Relaxed structures from a DFT study of these cases:
- an O dangling bond (backed by one Si) with added H near the interface of amorphous SiO2 on monolayer MoS2
- an O dangling bond (backed by one Si) near the interface of amorphous SiO2 on monolayer MoS2

They can include metastable forms and reference structures, such as a clean host or a free molecule. Learned potentials proposed many of the starting structures, and made any amorphous part.

A periodic cell (H7Mo16O86S32Si41, charge -1), relaxed in r2SCAN+rVV10:
182
Lattice="12.6898 0 0 0 10.9897 0 0 0 22.2049" pbc="T T T"
S 2.482 2.699 1.296
S 5.664 2.705 1.312
S 8.833 2.702 1.32
S 12.002 2.696 1.303
S 0.901 5.445 1.299
S 4.074 5.447 1.318
S 7.239 5.442 1.347
S 10.423 5.444 1.328
S 2.493 8.177 1.292
S 5.659 8.187 1.323
S 8.832 8.206 1.335
S 11.995 8.18 1.298
S 0.895 10.931 1.283
S 4.073 10.936 1.29
S 7.247 10.943 1.316
S 10.411 10.936 1.307
Mo 2.481 10.015 2.84
Mo 0.901 1.774 2.854
Mo 4.069 1.782 2.851
Mo 7.246 1.784 2.874
Mo 10.421 1.779 2.869
Mo 2.485 4.527 2.863
Mo 5.651 4.526 2.885
Mo 8.838 4.525 2.886
Mo 12.011 4.528 2.866
Mo 0.903 7.279 2.853
Mo 4.066 7.275 2.882
Mo 7.251 7.281 2.888
Mo 10.419 7.279 2.882
Mo 5.655 10.031 2.865
Mo 8.829 10.028 2.88
Mo 12.006 10.016 2.851
S 2.484 2.689 4.412
S 5.648 2.687 4.427
S 8.838 2.688 4.435
S 12.015 2.697 4.411
S 0.902 5.448 4.419
S 4.06 5.44 4.434
S 7.245 5.441 4.44
S 10.431 5.441 4.434
S 2.476 8.201 4.419
S 5.653 8.201 4.428
S 8.835 8.199 4.445
S 12.014 8.194 4.422
S 0.902 10.932 4.406
S 4.053 10.947 4.398
S 7.236 10.944 4.432
S 10.426 10.933 4.415
H 5.039 9.064 6.603
H 11.403 6.513 6.916
O 11.093 1.389 7.095
O 4.709 9.699 7.249
H 10.799 0.53 7.412
O 10.947 3.951 7.708
O 10.967 6.612 7.771
H 10.244 8.389 7.795
O 9.72 9.203 7.884
O 0.604 2.709 7.957
Si 11.66 2.543 8.061
O 7.218 9.916 8.129
Si 5.649 10.127 8.482
Si 10.794 5.254 8.664
Si 8.425 9.107 8.847
O 5.278 0.666 8.86
O 3.071 2.14 8.939
O 8.024 7.572 9.167
Si 1.511 2.328 9.258
O 9.311 5.292 9.309
O 5.459 3.178 9.511
Si 4.531 1.869 9.61
O 11.349 2.207 9.64
O 6.594 5.436 9.555
O 0.891 0.91 9.824
O 11.954 5.159 9.789
O 5.396 9.211 9.79
Si 8.024 6.124 9.854
O 8.708 9.802 10.28
O 1.258 3.472 10.4
Si 5.509 4.549 10.36
O 4.039 5.202 10.35
Si 12.106 1.063 10.512
O 1.614 6.066 10.501
O 11.162 10.74 10.514
Si 0.536 4.885 10.742
O 3.583 7.704 10.87
Si 3.082 6.22 11.149
Si 4.489 8.99 11.089
O 9.093 1.241 11.241
O 4.365 1.647 11.209
Si 9.673 10.704 11.173
O 3.472 10.227 11.32
O 8.093 6.095 11.473
O 5.847 4.385 11.946
O 12.405 1.492 12.049
O 10.536 6.009 12.048
Si 3.72 0.565 12.218
O 9.121 3.688 12.272
O 0.14 4.997 12.329
Si 9.125 5.317 12.434
O 5.479 8.843 12.371
O 6.955 2.16 12.497
Si 8.58 2.169 12.472
O 0.723 10.095 12.579
O 9.723 10.122 12.691
O 2.325 1.169 12.754
O 3.051 5.95 12.757
O 12.52 7.628 12.807
Si 0.794 0.69 12.956
Si 11.867 6.155 12.955
Si 6.033 3.325 13.148
O 4.743 0.128 13.402
Si 0.669 8.794 13.54
Si 5.762 9.865 13.606
O 7.283 10.382 13.627
O 9.042 1.378 13.831
O 4.631 2.832 13.806
O 2.184 8.242 13.779
Si 8.835 10.743 13.916
O 8.849 5.657 13.978
Si 2.733 6.75 14.133
O 6.872 3.929 14.408
O 0.37 0.902 14.489
O 11.396 6.02 14.5
O 0.021 9.309 14.949
O 1.554 6.039 15.012
O 4.106 6.849 14.998
O 5.493 9.104 14.991
Si 9.896 6.086 15.13
Si 4.048 2.898 15.329
O 9.327 10.136 15.309
O 2.817 3.908 15.359
O 9.344 7.524 15.609
Si 0.241 10.764 15.651
O 3.558 1.448 15.831
Si 4.781 7.993 15.927
Si 6.769 3.711 16.014
Si 1.777 4.872 16.128
O 5.2 3.462 16.328
O 9.915 5.012 16.335
Si 9.245 8.935 16.393
O 7.613 2.399 16.489
O 1.622 10.752 16.477
O 11.741 0.251 16.59
O 0.494 3.966 16.579
O 3.64 8.722 16.802
O 7.367 4.965 16.854
Si 2.658 0.861 17.047
O 5.907 7.424 16.962
O 7.841 9.146 17.204
O 10.517 8.958 17.363
O 2.387 5.514 17.483
Si 8.851 4.967 17.555
O 9.597 1.162 17.692
O 1.871 2.065 17.781
Si 8.368 2.163 17.921
Si 11.154 0.855 17.964
Si 0.603 3.075 17.962
Si 6.636 8.419 18.045
O 3.61 0.087 18.086
Si 3.797 9.465 18.25
O 11.963 2.224 18.3
O 8.958 3.602 18.413
O 9.176 6.252 18.444
O 5.409 9.334 18.624
H 6.804 0.866 18.91
O 12.663 8.523 18.853
Si 11.169 9.106 18.851
O 7.34 1.649 19.057
Si 2.056 5.326 19.091
O 11.239 10.723 19.131
O 0.955 4.104 19.156
O 2.688 8.877 19.225
O 7.371 7.807 19.351
H 3.851 4.098 19.624
Si 8.873 7.249 19.688
O 1.487 6.643 19.76
O 10.062 8.351 19.8
O 3.417 4.915 19.876
Si 1.272 8.275 19.899
O 8.849 6.444 21.078
O 0.98 8.836 21.312
H 8.042 5.999 21.358

A periodic cell (H7Mo16O86S32Si41, charge +1), relaxed in r2SCAN+rVV10:
182
Lattice="12.6898 0 0 0 10.9897 0 0 0 22.2049" pbc="T T T"
S 3.533 0.096 0.939
S 3.527 5.529 0.938
S 5.153 8.326 0.936
S 0.304 0.103 0.968
S 6.719 0.083 0.987
S 9.857 0.083 1.016
S 1.921 2.82 0.971
S 5.13 2.816 0.973
S 8.298 2.826 1.022
S 11.434 2.829 1.024
S 0.315 5.532 0.989
S 6.722 5.553 1.008
S 1.858 8.34 0.997
S 8.301 8.328 1.02
S 11.4 8.313 0.995
S 9.909 5.533 1.089
Mo 3.541 7.388 2.443
Mo 3.527 1.909 2.515
Mo 5.105 4.648 2.524
Mo 1.939 4.655 2.523
Mo 0.306 7.384 2.517
Mo 6.7 7.405 2.537
Mo 1.924 10.189 2.485
Mo 5.105 10.153 2.509
Mo 0.343 1.906 2.55
Mo 6.697 1.906 2.555
Mo 9.868 1.903 2.589
Mo 8.292 4.644 2.595
Mo 11.469 4.635 2.614
Mo 9.863 7.394 2.589
Mo 8.278 10.149 2.573
Mo 11.448 10.147 2.557
S 1.948 8.321 3.999
S 5.079 8.315 4.049
S 0.363 0.07 4.095
S 3.517 0.077 4.062
S 6.667 0.068 4.105
S 9.869 0.062 4.134
S 1.95 2.825 4.085
S 5.094 2.826 4.09
S 8.27 2.809 4.143
S 11.469 2.8 4.146
S 0.384 5.577 4.117
S 3.523 5.594 4.055
S 6.671 5.575 4.106
S 8.259 8.313 4.13
S 11.463 8.317 4.12
S 9.872 5.564 4.17
H 5.005 9.062 6.754
O 11.366 1.416 7.052
O 4.877 9.879 7.243
H 10.952 0.604 7.362
H 12.173 6.809 7.733
O 11.175 3.948 7.791
H 10.384 8.335 7.886
O 9.836 9.137 7.907
O 0.823 2.689 8.042
O 11.262 6.629 7.983
Si 11.878 2.525 8.113
O 7.352 9.85 8.211
Si 5.792 10.116 8.56
Si 11.028 5.221 8.793
Si 8.578 9.068 8.927
O 5.502 0.638 9.041
O 3.272 2.069 9.007
Si 1.715 2.261 9.341
O 8.203 7.537 9.281
O 9.523 5.272 9.366
O 5.629 3.167 9.61
Si 4.715 1.854 9.732
O 11.526 2.109 9.66
O 6.822 5.377 9.653
O 5.441 9.101 9.77
O 1.076 0.842 9.877
O 12.181 5.051 9.913
Si 8.238 6.083 9.952
O 8.878 9.795 10.337
O 1.487 3.384 10.508
Si 5.727 4.524 10.475
O 4.287 5.238 10.473
Si 12.29 0.991 10.565
O 1.831 5.991 10.591
O 11.344 10.67 10.608
Si 0.772 4.797 10.857
O 3.712 7.71 11.094
Si 4.658 8.986 11.166
O 4.505 1.69 11.333
Si 3.278 6.192 11.278
Si 9.852 10.655 11.263
O 9.298 1.199 11.36
O 3.677 10.249 11.402
O 8.322 6.04 11.569
O 12.597 1.435 12.101
O 6.071 4.333 12.058
O 10.762 5.917 12.147
Si 3.904 0.57 12.327
O 9.317 3.631 12.416
O 0.381 4.922 12.441
O 5.732 8.902 12.393
Si 9.337 5.26 12.541
O 7.157 2.096 12.639
Si 8.786 2.108 12.603
O 0.908 10.04 12.692
O 9.873 10.044 12.772
O 2.499 1.119 12.905
O 3.214 5.875 12.878
O 0.027 7.559 12.916
Si 0.96 0.642 13.044
Si 12.091 6.071 13.05
Si 6.245 3.28 13.265
O 4.964 0.147 13.483
Si 0.844 8.739 13.649
Si 5.95 9.862 13.69
O 4.832 2.82 13.932
O 2.354 8.184 13.925
O 7.487 10.302 13.876
O 9.256 1.304 13.954
Si 9.058 10.67 14.043
O 9.061 5.645 14.08
Si 2.895 6.683 14.241
O 7.085 3.88 14.533
O 0.479 0.861 14.57
O 11.633 5.91 14.597
O 5.525 9.092 15.039
O 1.722 5.966 15.13
O 4.262 6.765 15.122
O 0.178 9.259 15.057
Si 10.14 6.009 15.221
O 9.662 10.069 15.411
Si 4.259 2.859 15.452
O 2.987 3.819 15.515
O 9.667 7.46 15.749
Si 0.411 10.725 15.731
O 3.807 1.396 15.968
Si 4.929 7.947 15.994
Si 6.972 3.674 16.135
Si 1.946 4.805 16.235
O 10.125 4.918 16.415
O 5.399 3.446 16.458
Si 9.562 8.877 16.5
O 1.83 10.699 16.505
O 7.808 2.365 16.643
O 0.663 3.926 16.738
O 11.979 0.198 16.767
O 7.572 4.932 16.977
O 6.129 7.437 16.979
O 3.794 8.597 16.965
Si 2.844 0.802 17.118
O 8.132 9.112 17.274
O 10.817 8.868 17.544
Si 9.07 4.923 17.636
O 2.564 5.479 17.591
O 9.798 1.117 17.851
O 2.04 1.984 17.87
Si 6.866 8.424 18.048
Si 11.352 0.815 18.111
Si 8.577 2.143 18.065
Si 0.795 3.004 18.09
O 3.735 0.013 18.211
Si 4.025 9.421 18.339
O 12.157 2.176 18.483
O 9.182 3.584 18.539
O 9.419 6.247 18.477
O 5.637 9.337 18.661
H 7.002 0.882 19.065
Si 11.347 9.067 19.067
O 7.564 1.644 19.227
Si 2.333 5.188 19.177
O 1.21 4.01 19.301
O 11.44 10.678 19.3
O 7.541 7.791 19.373
O 0.18 8.519 19.402
O 2.941 8.83 19.424
H 4.307 4.183 19.459
Si 9.018 7.203 19.71
O 3.73 4.811 19.902
O 1.782 6.504 19.949
Si 1.626 8.094 20.012
O 10.222 8.282 19.966
O 8.814 6.319 21.038
H 7.934 5.943 21.151
O 1.618 8.54 21.647

A periodic cell (H7Mo16O86S32Si41, charge +2, net moment 1 μB), relaxed in r2SCAN+rVV10:
182
Lattice="12.6898 0 0 0 10.9897 0 0 0 22.2049" pbc="T T T"
S 0.758 0.091 1.425
S 3.934 0.094 1.425
S 7.102 0.093 1.438
S 10.273 0.087 1.429
S 2.348 2.838 1.427
S 5.523 2.837 1.438
S 8.691 2.834 1.441
S 11.863 2.835 1.428
S 0.762 5.585 1.423
S 3.937 5.582 1.431
S 7.103 5.576 1.446
S 10.279 5.579 1.445
S 2.35 8.333 1.427
S 5.522 8.336 1.426
S 8.692 8.336 1.436
S 11.854 8.329 1.432
Mo 0.76 1.922 2.978
Mo 3.931 1.924 2.98
Mo 7.106 1.921 2.992
Mo 10.279 1.916 2.985
Mo 2.346 4.669 2.977
Mo 5.514 4.666 2.99
Mo 8.693 4.665 2.992
Mo 11.867 4.669 2.98
Mo 0.758 7.42 2.967
Mo 3.936 7.417 2.975
Mo 7.108 7.417 2.976
Mo 10.271 7.412 2.985
Mo 2.345 10.167 2.971
Mo 5.512 10.166 2.983
Mo 8.685 10.162 2.985
Mo 11.864 10.161 2.975
S 0.76 0.09 4.526
S 3.927 0.093 4.527
S 7.099 0.086 4.538
S 10.276 0.081 4.519
S 2.346 2.838 4.529
S 5.515 2.835 4.538
S 8.698 2.831 4.541
S 11.87 2.842 4.514
S 0.763 5.59 4.526
S 3.929 5.587 4.532
S 7.105 5.586 4.536
S 10.282 5.581 4.538
S 2.346 8.335 4.52
S 5.521 8.332 4.522
S 8.686 8.329 4.533
S 11.866 8.33 4.528
O 11.189 1.427 7.033
O 4.584 9.519 7.342
H 10.8 0.639 7.428
H 4.377 8.583 7.412
O 9.628 9.055 7.646
O 11.027 3.998 7.666
H 10.2 8.269 7.696
O 0.676 2.739 7.913
O 11.168 6.676 7.902
Si 11.734 2.588 8.038
H 12.07 6.993 8.015
O 7.167 9.81 7.974
Si 5.639 10.065 8.466
O 5.309 0.639 8.671
Si 10.879 5.259 8.695
Si 8.4 9.045 8.715
O 3.126 2.11 8.847
O 8.018 7.533 9.136
Si 1.577 2.302 9.217
O 9.355 5.29 9.21
O 5.53 3.107 9.443
Si 4.585 1.81 9.515
O 6.648 5.374 9.507
O 11.398 2.196 9.585
O 0.928 0.881 9.73
O 12.03 5.077 9.806
Si 8.064 6.081 9.822
O 5.509 9.251 9.845
O 8.756 9.83 10.072
Si 5.57 4.471 10.309
O 4.087 5.1 10.285
Si 12.152 1.029 10.445
O 1.341 3.413 10.387
O 11.201 10.711 10.409
O 1.681 6.013 10.462
O 3.709 7.616 10.719
Si 0.624 4.821 10.757
O 4.421 1.516 11.095
Si 3.168 6.157 11.08
Si 4.543 8.919 11.091
Si 9.7 10.669 11.051
O 9.135 1.205 11.155
O 3.479 10.115 11.311
O 8.171 6.029 11.433
O 5.912 4.317 11.889
O 12.453 1.441 11.982
O 10.612 5.921 12.032
Si 3.759 0.487 12.151
O 9.178 3.621 12.235
O 0.234 4.941 12.336
Si 8.637 2.101 12.416
Si 9.191 5.244 12.409
O 5.482 8.74 12.402
O 7.012 2.094 12.463
O 0.751 10.045 12.526
O 9.707 10.029 12.545
O 2.372 1.12 12.674
O 3.153 5.934 12.691
O 12.566 7.565 12.782
Si 0.843 0.641 12.893
Si 11.932 6.088 12.95
Si 6.097 3.267 13.1
O 4.796 0.085 13.332
Si 0.716 8.745 13.487
Si 5.787 9.813 13.593
O 7.321 10.286 13.615
O 4.688 2.771 13.738
O 2.24 8.208 13.718
O 9.11 1.276 13.751
Si 8.885 10.646 13.82
O 8.914 5.578 13.956
Si 2.797 6.72 14.064
O 0.433 0.859 14.433
O 6.914 3.891 14.365
O 11.458 5.947 14.496
O 1.612 5.99 14.925
O 0.076 9.257 14.904
O 4.149 6.81 14.966
O 5.471 9.119 15.008
Si 9.955 5.999 15.115
O 9.437 10.031 15.198
Si 4.093 2.841 15.251
O 2.825 3.809 15.252
O 9.398 7.43 15.614
Si 0.302 10.718 15.586
O 3.632 1.387 15.779
Si 4.811 7.949 15.899
Si 6.79 3.679 15.967
Si 1.819 4.802 16.011
O 5.212 3.453 16.266
O 9.963 4.948 16.347
Si 9.316 8.875 16.316
O 7.608 2.351 16.448
O 1.682 10.688 16.424
O 0.524 3.938 16.512
O 11.815 0.195 16.553
O 7.401 4.916 16.833
O 3.659 8.62 16.83
O 5.963 7.401 16.923
Si 2.706 0.818 16.973
O 7.924 9.122 17.144
O 10.585 8.896 17.322
O 2.472 5.434 17.369
Si 8.878 4.89 17.543
O 9.637 1.121 17.596
O 1.9 2.016 17.698
Si 11.189 0.838 17.884
Si 8.382 2.087 17.857
Si 0.641 3.031 17.875
O 3.641 0.055 18.05
Si 6.709 8.406 17.973
O 11.997 2.2 18.247
Si 3.886 9.453 18.2
O 8.957 3.518 18.4
O 9.207 6.132 18.51
O 5.486 9.331 18.575
H 6.768 0.806 18.756
Si 11.157 9.11 18.812
O 7.386 1.503 18.994
Si 2.162 5.225 18.956
O 12.684 8.539 18.96
O 1.028 4.054 19.081
O 11.258 10.714 19.085
H 4.129 4.255 19.331
O 7.427 7.798 19.297
O 2.777 8.885 19.256
O 1.592 6.569 19.641
Si 8.904 7.221 19.66
Si 1.393 8.162 19.705
O 3.52 4.858 19.765
O 10.096 8.329 19.786
H 8.3 5.715 21.145
O 8.839 6.511 21.126
O 1.034 8.66 21.244

A periodic cell (H7Mo16O86S32Si41, charge +3), relaxed in r2SCAN+rVV10:
182
Lattice="12.6898 0 0 0 10.9897 0 0 0 22.2049" pbc="T T T"
S 0.284 0.087 0.939
S 3.494 0.08 0.908
S 1.891 2.812 0.939
S 5.093 2.802 0.936
S 3.498 5.523 0.9
S 5.115 8.308 0.891
S 6.68 0.057 0.954
S 9.836 0.057 0.984
S 8.266 2.8 0.99
S 11.409 2.808 0.991
S 0.292 5.529 0.954
S 6.692 5.537 0.962
S 1.831 8.337 0.956
S 8.27 8.296 0.979
S 11.382 8.301 0.962
S 9.867 5.527 1.072
Mo 3.518 7.374 2.405
Mo 0.314 1.896 2.516
Mo 3.492 1.899 2.477
Mo 6.662 1.883 2.511
Mo 9.837 1.88 2.548
Mo 1.91 4.648 2.483
Mo 5.075 4.637 2.48
Mo 8.254 4.631 2.55
Mo 0.273 7.371 2.484
Mo 6.664 7.381 2.488
Mo 9.829 7.376 2.548
Mo 5.067 10.128 2.469
Mo 8.246 10.125 2.528
Mo 11.427 10.128 2.524
Mo 1.894 10.182 2.46
Mo 11.441 4.621 2.57
S 1.923 8.305 3.947
S 3.492 0.065 4.024
S 1.922 2.818 4.044
S 5.064 2.813 4.041
S 3.497 5.582 4.01
S 5.052 8.295 4.008
S 6.633 0.042 4.051
S 9.837 0.04 4.083
S 0.333 0.062 4.059
S 8.236 2.789 4.085
S 11.438 2.788 4.099
S 9.839 5.547 4.123
S 0.355 5.563 4.073
S 6.636 5.56 4.058
S 8.224 8.291 4.08
S 11.432 8.299 4.08
O 11.43 1.482 6.997
O 4.93 9.873 7.205
H 10.985 0.692 7.322
H 4.003 10.117 7.279
O 11.235 3.993 7.791
O 9.797 9.084 7.824
H 10.381 8.308 7.879
Si 11.929 2.563 8.113
O 0.876 2.702 8.062
O 11.38 6.668 8.113
O 7.33 9.812 8.167
H 12.275 6.987 8.267
Si 5.796 10.116 8.573
Si 11.072 5.227 8.85
Si 8.566 9.043 8.888
O 3.297 2.014 9.03
O 5.551 0.636 9.098
O 8.213 7.519 9.276
Si 1.744 2.242 9.374
O 9.543 5.26 9.354
O 11.539 2.092 9.629
O 5.622 3.177 9.633
O 6.847 5.36 9.671
Si 4.741 1.847 9.78
O 5.404 9.09 9.755
O 1.079 0.82 9.867
O 12.194 4.987 9.982
Si 8.262 6.07 9.957
O 8.886 9.804 10.273
Si 5.741 4.531 10.503
O 4.315 5.27 10.511
Si 12.292 0.974 10.556
O 1.519 3.347 10.553
O 1.837 5.957 10.624
O 11.34 10.659 10.586
Si 0.797 4.755 10.918
O 3.661 7.733 11.095
Si 4.633 8.989 11.166
Si 9.844 10.645 11.235
O 9.294 1.189 11.344
Si 3.28 6.203 11.308
O 4.523 1.7 11.377
O 3.676 10.272 11.391
O 8.363 6.037 11.572
O 12.592 1.416 12.091
O 6.091 4.327 12.083
O 10.796 5.889 12.181
Si 3.899 0.57 12.352
O 9.324 3.614 12.414
O 5.709 8.889 12.388
O 0.41 4.892 12.501
O 7.16 2.085 12.649
Si 8.791 2.092 12.595
Si 9.36 5.241 12.554
O 0.902 10.029 12.716
O 9.855 10.019 12.739
O 2.489 1.119 12.912
O 3.229 5.901 12.911
O 0.052 7.536 12.967
Si 0.952 0.635 13.053
Si 12.117 6.049 13.1
Si 6.246 3.265 13.287
O 4.944 0.12 13.512
Si 0.851 8.738 13.687
Si 5.943 9.839 13.692
O 7.479 10.289 13.849
O 9.257 1.276 13.942
O 4.829 2.809 13.949
O 2.368 8.203 13.975
Si 9.049 10.64 14.019
O 9.067 5.618 14.091
Si 2.905 6.699 14.279
O 0.475 0.866 14.579
O 7.089 3.846 14.562
O 11.637 5.889 14.642
O 5.563 9.058 15.05
O 0.173 9.268 15.088
O 1.725 5.981 15.162
Si 10.136 5.984 15.239
O 4.265 6.756 15.176
O 9.645 10.036 15.393
Si 4.241 2.85 15.463
O 2.973 3.817 15.527
Si 0.386 10.742 15.749
O 9.65 7.429 15.779
O 3.777 1.39 15.978
Si 4.948 7.943 16.025
Si 6.948 3.663 16.161
Si 1.946 4.81 16.252
O 10.102 4.892 16.439
O 5.376 3.432 16.48
Si 9.549 8.861 16.496
O 1.78 10.726 16.574
O 7.786 2.371 16.714
O 11.928 0.227 16.762
O 0.657 3.947 16.775
O 7.537 4.937 16.99
O 6.126 7.446 17.049
O 3.812 8.63 16.978
Si 2.824 0.821 17.147
O 8.14 9.107 17.308
O 10.808 8.867 17.545
Si 9.033 4.931 17.638
O 2.578 5.473 17.62
O 9.785 1.159 17.934
O 2.053 2.018 17.914
Si 11.344 0.836 18.125
Si 8.553 2.17 18.133
Si 0.794 3.02 18.118
Si 6.871 8.446 18.097
O 3.727 0.037 18.242
Si 4.038 9.451 18.346
O 12.163 2.184 18.519
O 9.384 6.264 18.473
O 9.13 3.631 18.614
O 5.642 9.366 18.708
H 6.928 0.961 19.088
Si 11.338 9.08 19.054
Si 2.335 5.182 19.195
O 7.552 1.66 19.308
O 1.195 4.027 19.344
O 11.45 10.684 19.308
H 4.362 4.298 19.42
O 0.171 8.513 19.398
O 2.947 8.841 19.436
O 7.556 7.85 19.45
Si 9.023 7.221 19.709
O 3.723 4.793 19.943
O 1.79 6.505 19.984
Si 1.625 8.093 19.959
O 10.223 8.303 19.988
H 8.878 5.311 20.75
O 8.853 6.241 21.006
O 1.593 8.559 21.64

A periodic cell (H7Mo16O86S32Si41, net moment 1 μB), relaxed in r2SCAN+rVV10:
182
Lattice="12.6898 0 0 0 10.9897 0 0 0 22.2049" pbc="T T T"
S 3.74 0.049 1.166
S 6.919 0.049 1.206
S 10.067 0.048 1.218
S 0.53 0.057 1.183
S 2.137 2.789 1.185
S 5.332 2.789 1.197
S 8.501 2.794 1.225
S 11.652 2.794 1.217
S 0.546 5.522 1.197
S 3.736 5.518 1.183
S 6.918 5.53 1.227
S 2.113 8.283 1.163
S 5.341 8.285 1.188
S 8.501 8.299 1.233
S 11.626 8.279 1.208
S 10.098 5.523 1.257
Mo 3.732 1.873 2.735
Mo 2.148 4.62 2.746
Mo 0.553 7.371 2.731
Mo 3.731 7.363 2.719
Mo 2.136 10.117 2.704
Mo 5.315 10.122 2.739
Mo 0.558 1.873 2.756
Mo 6.907 1.875 2.769
Mo 10.079 1.873 2.784
Mo 5.315 4.617 2.757
Mo 8.501 4.616 2.793
Mo 11.674 4.616 2.789
Mo 6.912 7.373 2.767
Mo 10.074 7.366 2.792
Mo 8.488 10.12 2.783
Mo 11.659 10.116 2.761
S 0.573 0.033 4.299
S 3.713 0.04 4.277
S 6.884 0.042 4.323
S 10.081 0.036 4.333
S 2.153 2.787 4.302
S 5.304 2.785 4.311
S 8.489 2.781 4.343
S 11.679 2.785 4.328
S 0.579 5.549 4.315
S 3.727 5.547 4.298
S 6.894 5.538 4.327
S 2.147 8.293 4.271
S 5.3 8.286 4.29
S 8.482 8.287 4.343
S 11.679 8.286 4.322
S 10.086 5.532 4.356
H 5.009 9.143 6.611
O 11.264 1.364 7.07
O 4.796 9.871 7.203
H 11.879 6.629 7.252
H 10.879 0.543 7.394
O 11.079 3.925 7.733
O 11.12 6.596 7.843
H 10.321 8.353 7.812
O 9.784 9.161 7.866
O 0.735 2.681 7.986
Si 11.79 2.511 8.075
O 7.287 9.862 8.144
Si 5.726 10.123 8.497
Si 10.931 5.217 8.707
Si 8.51 9.078 8.861
O 5.429 0.646 8.979
O 3.193 2.082 8.963
O 8.135 7.545 9.21
Si 1.633 2.275 9.287
O 9.44 5.275 9.321
O 5.552 3.177 9.548
O 11.457 2.144 9.64
O 6.734 5.398 9.591
Si 4.643 1.86 9.672
O 5.393 9.117 9.72
O 1.001 0.857 9.837
O 12.088 5.083 9.83
Si 8.155 6.095 9.889
O 8.8 9.8 10.277
O 1.393 3.41 10.44
Si 5.637 4.538 10.407
O 4.19 5.24 10.399
Si 12.216 1.008 10.524
O 1.738 6.011 10.531
O 11.266 10.689 10.54
Si 0.672 4.822 10.784
O 3.631 7.717 10.998
Si 4.579 8.988 11.095
Si 3.19 6.203 11.207
Si 9.774 10.671 11.193
O 9.211 1.213 11.279
O 4.45 1.687 11.274
O 3.6 10.254 11.327
O 8.231 6.059 11.508
O 5.975 4.355 11.992
O 12.516 1.442 12.061
O 10.672 5.956 12.084
Si 3.83 0.57 12.261
O 9.243 3.65 12.324
O 5.636 8.885 12.332
O 0.276 4.94 12.369
Si 8.704 2.13 12.519
Si 9.255 5.278 12.474
O 7.077 2.124 12.555
O 0.843 10.05 12.625
O 9.807 10.069 12.704
O 2.427 1.136 12.821
O 3.142 5.892 12.807
O 12.647 7.575 12.849
Si 0.894 0.65 12.988
Si 12.001 6.098 12.989
Si 6.16 3.297 13.195
O 4.865 0.126 13.431
Si 0.782 8.75 13.584
Si 5.874 9.853 13.62
O 7.401 10.34 13.737
O 2.293 8.196 13.848
O 9.174 1.33 13.87
O 4.756 2.815 13.862
O 8.979 5.632 14.017
Si 8.965 10.697 13.957
Si 2.831 6.696 14.18
O 0.437 0.866 14.515
O 6.999 3.901 14.458
O 11.535 5.953 14.536
O 4.204 6.779 15.049
O 5.527 9.067 14.977
O 0.12 9.268 14.99
O 1.656 5.985 15.066
Si 10.039 6.033 15.165
O 9.52 10.088 15.334
Si 4.179 2.868 15.384
O 2.922 3.846 15.429
O 9.519 7.477 15.665
Si 0.351 10.728 15.677
O 3.715 1.41 15.896
Si 4.879 7.949 15.938
Si 6.896 3.685 16.062
Si 1.884 4.821 16.176
O 5.324 3.45 16.384
O 10.046 4.957 16.37
Si 9.419 8.896 16.423
O 7.733 2.37 16.543
O 1.758 10.708 16.465
O 11.893 0.206 16.673
O 0.6 3.93 16.653
O 7.498 4.935 16.909
O 6.045 7.414 16.949
O 3.744 8.644 16.862
Si 2.777 0.814 17.07
O 8.002 9.123 17.214
O 10.679 8.904 17.431
O 2.502 5.477 17.531
Si 8.989 4.925 17.593
O 9.721 1.119 17.743
O 1.973 2.001 17.814
Si 11.275 0.821 18.026
Si 8.493 2.13 17.969
Si 0.722 3.021 18.019
Si 6.777 8.403 18.027
O 3.693 0.028 18.138
Si 3.938 9.421 18.278
O 12.079 2.187 18.383
O 9.094 3.565 18.461
O 9.329 6.212 18.48
O 5.55 9.314 18.626
Si 11.276 9.075 18.933
H 6.923 0.844 18.955
O 7.472 1.617 19.113
Si 2.221 5.239 19.129
O 0.103 8.51 19.062
O 1.111 4.037 19.221
O 11.355 10.687 19.203
O 7.488 7.779 19.337
O 2.851 8.823 19.311
H 4.11 4.116 19.552
Si 8.973 7.212 19.701
O 1.66 6.558 19.845
O 3.598 4.853 19.892
Si 1.472 8.167 19.926
O 10.174 8.303 19.868
O 8.856 6.41 21.089
H 8.011 5.997 21.297
O 1.168 8.719 21.412
